Calculated properties

Measurements on undoped CdIn2Se4 (phase not stated) find a band gap of 1.55 eV (298 K). With AM05, we obtain for a neutral In vacancy (site 2 of 2) in CdIn2Se4 in I-42m (28-atom cell) a calculated widest band gap in the vicinity of the Fermi level of 0.694 eV and a calculated energy separation between the highest filled and lowest empty states of 0.000 eV.

With r2SCAN+SOC, we obtain for Ge_i⁰ in SrRuGe3 in P6_3/mmc (30-atom cell, from the pure elements) (remark: doubtful: it includes the strain energy of another functional's geometry) a formation energy E_f of 3.20 eV.

With r2SCAN, we obtain for Ga_Ge in TiGeN2O in Cc (1 in 6) an energy of substitution of 1.35 eV.

With PBEsol, we obtain for Vac_Ca⁰ (site 2 of 2) in Ca3MgO4 in P4/mmm (32-atom cell) (remark: doubtful: the moment doesn't fit the electron count, so bands are partly filled on this k-mesh) a total spin moment m_s of the cell of 1.548 Bohr magnetons and a largest on-site spin moment of 0.242 Bohr magnetons.

With HSE06+D3(BJ), we obtain for N_O (next to 1 Se and 2 V) in H2VSeO5 in P-1 (1 in 20) a calculated energy separation between the highest filled and lowest empty states of 1.552 eV, a total spin moment m_s of the cell of 3 Bohr magnetons and a largest on-site spin moment of 0.814 Bohr magnetons.

With LDA, we obtain for Pd_Ca in rock-salt calcium oxide in Fm-3m (1 in 16) a total spin moment m_s of the cell of 2 Bohr magnetons and a largest on-site spin moment of 1.140 Bohr magnetons.

With HSE06, we obtain for Zn_As (site 2 of 3) in La2AgCu3As4 in C222 (1 in 12) (remark: doubtful: it includes the strain energy of another functional's geometry) an energy of substitution of 0.28 eV.

Calculations on Al_Sb⁰ (8-fold site) in Nb2AlSb3 in P-4m2 (24-atom cell) with LDA yield an electronic density of states near the Fermi level (within about 0.4 eV) of 0.371 states/eV per atom.

With r2SCAN+D3(BJ), we obtain for a sheet of HfSeTe an electron affinity χ of 4.81 eV.

Calculations on HfRu2In in P4/mmm with r2SCAN yield an electronic density of states near the Fermi level (within about 0.4 eV) of 0.628 states/eV per atom.

Calculations on Cs5AuP2 in R-3m with HSE06 yield an E_form of -0.32 eV atom⁻¹.

Calculations on Vac_Ti⁰ in TiCoAl5 in P4/mmm (28-atom cell, from the pure elements) with r2SCAN yield a formation energy E_f of 1.68 eV.